Calculations on rhombohedral GePbC2 (R3m) with RPBE yield a volume of 19.1 Å³/atom.